First-principles data

Calculations on AcLaRb2Se4 (P2/m, monoclinic) with DFT-PBEsol yield a hole conductivity effective mass (directional harmonic mean) of 0.585 m₀, a G_VRH of 18.91 GPa, a Young's modulus (Voigt–Reuss–Hill average) of 47.66 GPa, a Poisson's ratio (Voigt–Reuss–Hill average) of 0.260 and a polycrystalline longitudinal sound velocity of 3.355 km s⁻¹. Calculations on BiCaO6SbTi (R3, rhombohedral) with r²SCAN+D3(BJ)-ATM yield a formation energy per atom of -2.30 eV atom⁻¹. With DFT-r2SCAN, we obtain for Na2AgAsO4 (I-4) a formation energy per atom of -1.46 eV atom⁻¹. Calculations on TiAl (Pmma) with DFT-r2SCAN yield an atomic volume of 16.0 Å^3/atom. Calculations on Ga2As2STe5 (R3m) with r²SCAN+rVV10 yield an average DOS within approximately ±0.2 eV of the Fermi level of 0.189 states/eV per atom. With DFT-HSE06, we obtain for Ga3SbN3As (P3m1) (on the lattice of Ga3AlN3As) an average DOS within approximately ±0.2 eV of the Fermi level of 0.144 states/eV per atom. With HISS+SOC, we obtain for GeIn2N4Zn (I-42m, tetragonal) a computed smallest valence-to-conduction band gap at the same k-point of 2.266 eV. Calculations on Ag2MgSr3 (P4/mmm, tetragonal) with PET-MAD-S 1.6 (machine-learned potential) yield a G_VRH of 13.59 GPa, a Young's modulus (Voigt–Reuss–Hill average) of 34.90 GPa, a C11 of 42.90 GPa, a C12 of 18.03 GPa, a C13 of 20.71 GPa and a C33 of 37.57 GPa. Calculations on ordered Ba0.375Sr0.625Si2 (Pm, monoclinic) with rev-vdW-DF2 yield a computed band gap of 0.77 eV. With DFT-r2SCAN, we obtain for Ag3Pt2Sr (P6/mmm, hexagonal) an average DOS within approximately ±0.2 eV of the Fermi level of 0.300 states/eV per atom, a polarization-averaged intraband plasma energy of 5.623 eV, an in-plane Drude plasma frequency of 4.814 eV, a Drude ħω_p (c-axis component) of 6.965 eV, an orientation-averaged ρλ product of 14.60 10⁻¹⁶ Ω m² and a basal-plane ρλ of 18.80 10⁻¹⁶ Ω m². With DFT-PBEsol, we obtain for Rb2Cu2TeSe (Amm2) a hole conductivity effective mass (directional harmonic mean) of 0.487 m₀, a G_VRH of 6.58 GPa, a Young's modulus (Voigt–Reuss–Hill average) of 17.30 GPa, a Poisson's ratio (Voigt–Reuss–Hill average) of 0.314 and a polycrystalline longitudinal sound velocity of 2.447 km s⁻¹. Calculations on Sc6TaSbO2 (Fm-3m) with SevenNet-0 (machine-learned potential) yield an atomic volume of 18.0 Å^3/atom.